## La2Co5C3 (space group P4/mbm)
r²SCAN results
crystallographic density Dx: 7.35 g/cc
ΔE vs. competing phases: 88 meV atom⁻¹
cohesive energy Ec: 5.54 eV per atom
density of states at the Fermi level: 0.44 per eV per atom